Computed values

V_O defect in the interface region of HfO2 on Ge(001), 1.2 Å into the amorphous HfO2 from interface 1, the upper (001) face of Ge against HfO2, at a site bonded to 1 Ge + 1 Hf by HISS (remark: one site in one model; shallow levels aren't counted; includes a wider rearrangement of the stack; the defect moves or rebonds away from this site; a lower structure may be missing) => stable charge across the gap of Ge 2 e
regular Ge-Ge bond with added NH near the interface of nitrided GeO2 on Ge(001), 1.1 angstroms inside the germanium from interface 2 by HISS (remark: one site in one model; shallow levels aren't counted; a lower structure may be missing; the defect moves or rebonds away from this site) => stable charge across the gap of Ge 0.00 e